First-principles data

Q: What does r²SCAN give for an O atom (bonded to 2 In and 1 Zn; to 1 In, 1 Ga and 2 Zn without the defect; 2.15 Å from the defect) at an O vacancy holding one H (charge +1; as H on metal; the missing O was bonded to 2 In, 1 Ga and 1 Zn; nearest metals In at 1.8 Å, Zn at 2.2 Å, Ga at 2.2 Å, In at 2.5 Å and Zn at 3.4 Å) in amorphous In-Ga-Zn-O (In:Ga:Zn = 1:3:6) (remark: not checked against measurements; a learned potential made the glass; includes a lasting rearrangement of the glass; without the cell's charged background, about 0.2 eV higher per unit of positive charge; with the core hole its sign may differ)?
A: The initial-state ΔBE(O 1s) vs. the O mean in the defect-free film is -0.26 eV and the initial-state oxygen 1s core-electron binding energy minus that of the same atom without the defect is 0.11 eV.

Task: estimate the RPBE//r²SCAN+rVV10 result for the reaction SiHCl3(g) → SiHCl2* + Cl* (dissociative adsorption; SiHCl2 goes to the C atom and Cl to the Si atom) at an atom of a step's edge and the lower terrace's nearest (bare Si and bare C) on H-covered 4H-SiC(000-1) with bilayer steps, apart from the reacting sites (2.62 nm² simulation cell) (remark: not checked against measurements).
Answer: reactant adsorption energy (negative if bound) 0.06 eV and reaction energy ΔE, separated reactants → product -0.43 eV

Task: estimate the r²SCAN+rVV10 result for the removal of one surface atom as SiF4(g) on hydroxylated α-quartz SiO$_{2}$(0001) with 9.7 geminal silanols per nm², after adsorption of 2.8 HF per nm² (in-plane supercell area: 1.44 nm2) (remark: not checked against measurements; an upper bound).
Answer: energy of removal at the most favourable site found, using surface ligands where any are needed 13.64 eV

Q: What does r²SCAN give for a Ga atom (bonded to 4 O; 3.55 Å from the defect) at interstitial H (charge -1; as a hydroxyl; nearest metals Zn at 2.3 Å, Zn at 2.6 Å, Zn at 2.6 Å, In at 2.7 Å and Zn at 2.9 Å) in amorphous InGaZnO4 (cooled at 3 K/ps) (remark: such values missed their lab check; a learned potential made the glass; metals trap two of the electrons, and in HSE06 such forms are almost never as stable as charge +1; includes a lasting rearrangement of the glass)?
A: The C_Q (e²qQ/h) of ⁷¹Ga is 17.9 MHz and the EFG asymmetry parameter η is 0.27.